Calculated properties

Mo_Al defect near the interface between amorphous Al2O3 and the amorphous InGa3Zn2O8 beneath it (distance to interface 1 = 0.0 Å, in a-InGa3Zn2O8, O coordination number 5) was studied in HSE06 (remark: one site in one model), where its integrated spin density in charge state +1 equals 2 Bohr magnetons, its minimum bond length at the Mo atom (Mo–O bond), charge state +1 equals 1.878 Å, its intrinsic atomic orbital (IAO) partial charge of Mo in charge state +1 equals 1.60 e and its highest Hirshfeld atomic spin density, on Mo, q = +1 equals 1.56 Bohr magnetons. a silicon vacancy close to the Si(001)/Si2N2O interface (on the Si side, 5.0 Å from interface 2, site with 4 Si nearest neighbors, Fermi level at the Si valence band maximum, Si reservoir) was studied in HISS (remark: one site in one model; its rebonding leaves an atom further out short of a bond; not converged with the cell's size; not checked against measurements), where its defect formation energy in charge state +2 equals 3.56 eV. Within r2SCAN, cubic RuSi (ruthenium monosilicide) (Pm-3m, cubic) (shear plane (110), shear direction [1-10], remaining stresses zero) is found to have a true stress in shear at 1.4% strain of 2.77 GPa, a true stress in shear at 3.5% strain of 6.92 GPa, a true stress in shear at 7% strain of 13.7 GPa and a true stress in shear at 10.5% strain of 18.7 GPa. One impact of a neutral 25 eV Ar atom on chlorinated monoclinic HfO2(-111), with 2.3 terminal Cl and 6.9 bridging Cl per nm² (incident along the normal, aimed at a point 0.1 Å from the middle of the widest gap between the top atoms, on a line that passes 0.14 Å from O 0.6 Å below the top and 1.89 Å from Hf 0.1 Å below the top, slab at 0 K) was studied in r2SCAN (remark: not checked against measurements; one trajectory, not a mean), where its net impact-induced energy change after slab relaxation, counting departed species at rest and taking the unimpacted slab plus free projectile as zero equals 2.25 eV. Within HSE06 on r²SCAN geometries, an O atom (bonded to 1 In, 2 Ga and 1 Zn; 2.39 Å from the defect) at an O vacancy with one H 2.8 Å away (charge -1; as H on metal; the missing O was bonded to 2 In, 1 Ga and 1 Zn; the metals nearest to the vacant site are In at 1.5 Å, In at 2.1 Å, Zn at 2.2 Å, Ga at 2.2 Å and Ga at 3.4 Å) in amorphous phase of In-Ga-Zn-O with 3:1:2 cation stoichiometry (remark: such values missed their lab check; a learned potential made the glass; metals trap two of the electrons, and in HSE06 such forms are almost never as stable as charge +1; the sign means little, as η is near 1) is found to have a NQCC C_Q for ¹⁷O of 2.62 MHz. Within ωB97X-D3(BJ), the gas-phase ligand exchange MgCp2 + Al(CH3)3 → Mg(CH3)Cp + Al(CH3)2Cp is found to have a reacting Mg-C bond length in reactant 1 of 2.32 Å, a Mayer bond order of the reacting Mg-C bond in the first reactant of 1.33, a Hirshfeld charge q_Mg in reactant 1 of 0.49 e, a d(Al–C) of the reacting bond in the second reactant of 1.96 Å, a BO_Mayer(Al–C) of the reacting bond in reactant 2 of 1.05 and a Hirshfeld charge at the Al center of the second reactant of 0.59 e. Within PBEsol on r²SCAN geometries, Be incorporated on the Si sublattice in cubic Ni3Si (trinickel silicide) (Pm-3m, cubic) (rich limits from the elemental reference phases or the onset of spontaneous vacancy formation, neglecting secondary compound phases) (remark: not checked against measurements) is found to have a solution energy of Be under Ni-rich conditions, relative to bulk Be of -0.71 eV and a solution energy of Be under Si-rich conditions, relative to bulk Be of 1.41 eV. A Cl atom (bonded to Mo) of intact adsorbed MoCl5 on a-Al2O3 (7.2 OH/nm²) (0.90 nm⁻² coverage) was studied in r²SCAN ΔSCF on r²SCAN+rVV10 geometries (remark: not checked against measurements; one small patch, and a learned potential made the glass; the surface is metastable, as it has a lower form), where its Cl 2p3/2 binding-energy shift excluding final-state relaxation, relative to Cl bound to H in gaseous HCl equals 0.15 eV. NH2 adsorbed on hydroxylated tetragonal SrTiO3(001), SrO-ended, with 3.3 OH that bridge two Sr and 3.3 lattice OH per nm² (coverage 0.83 per nm², intact) was studied in RPBE-D3//r²SCAN+rVV10 (remark: not checked against measurements; the real surface's reconstruction is left out; the surface is metastable, as it has a lower form), where its ΔE_ads (negative means binding) equals -0.70 eV. Within PBE0-D3(BJ)/SMD//B3LYP-D4, Sc–O bond cleavage in Sc(OH)F(H2O)-OSc(OH)2(H2O) (a cluster model of Sc2O3) by H2O2 in aqueous solution with the reagent's O–O bond left intact (3 additional explicit water molecules, 1 M etchant, pathway in which the metal first binds the incoming group) (remark: this method missed its lab check; in ωB97M-V/SMD it lies below a neighboring minimum, so is no barrier from that side; includes the metal's uptake of water; the metal may hold too few waters; forms with a further bridge, which can be much lower, were left out) is found to have a TS2 free energy referenced to the free reactants (H-transfer step, T = 25 °C) of -67.8 kJ mol⁻¹. Within PBEsol on HSE06 geometries, Sc incorporated on the La sublattice in A-type lanthanum oxide (q = +1, S = 1/2, approximate Cs symmetry) is found to have a total lanthanum spin population of -0.01 electrons, a total oxygen spin population of 1.02 electrons and a total scandium spin population of -0.01 electrons. Ga on Mg's site next to interstitial H in MgO (Fm-3m) (charge -1, spin 1/2, about C3v symmetry, nucleus: H with 1 Ga at 1.61 Å and 3 Mg at 1.84 Å, part of the defect, 1.61 Å from the atom with the most spin) was studied in r²SCAN on HSE06 geometries (remark: this charge is never the stable one), where its ¹H isotropic hyperfine coupling constant equals 209 MHz, its T(¹H) (A∥ = A_iso + 2T) equals 1.44 MHz and its spin density integrated over the atom's Voronoi cell equals 0.099 electrons. Within PBE0-D3(BJ)//ωB97X-D3(BJ), the ligand redistribution Sn(C2H5)2(CH3)2(g) + Zn(C2H5)2(g) → Sn(C2H5)3(CH3)(g) + Zn(C2H5)(CH3)(g) (remark: not checked against measurements) is found to have an enthalpic barrier at 298 K from infinitely separated reactants along the singlet reaction path of 120.3 kJ mol⁻¹. Within PBEsol, randomly distributed substitutional Sb on Ru sites in hexagonal Ru (ruthenium) (P6_3/mmc, hexagonal) (3.1 defects per 100 lattice sites) is found to have a minimum Sb–Sb nearest-neighbor distance of 2.87 Å, a d_min(Sb–Ru) of 2.59 Å and a minimum Ru–Ru nearest-neighbor distance of 2.53 Å. A neutral vacancy on the Si sublattice in cubic NiSi2 (nickel disilicide) (Fm-3m, cubic) (rich limits from the elemental reference phases or the onset of spontaneous vacancy formation, neglecting secondary compound phases) was studied in optB86b-vdW on r²SCAN geometries (remark: not checked against measurements), where its energy of formation at Ni-rich chemical potentials equals 0.07 eV and its energy of formation at Si-rich chemical potentials equals 0.56 eV. tetragonal (P4mm) PbTiO3(001) sandwiched between short-circuited Pt(001) electrodes (17 cation planes thick, ending in TiO2, fcc Pt strained to fit the film, abrupt single-domain model, with Al in place of all the outermost cations at its top interface, polarized toward the top interface, at the interface that the polarization points toward) was studied in r²SCAN+rVV10 (remark: not checked against measurements), where its areal density of O(film)–Pt(electrode) contacts equals 13.3 per nm², its min. contact length (film O to electrode Pt) equals 2.25 Å, its ⟨d⟩ of O(film)–Pt(electrode) contacts equals 2.25 Å, its areal density of Al(film)–Pt(electrode) contacts equals 26.6 per nm², its min. contact length (film Al to electrode Pt) equals 2.94 Å and its ⟨d⟩ of Al(film)–Pt(electrode) contacts equals 2.94 Å.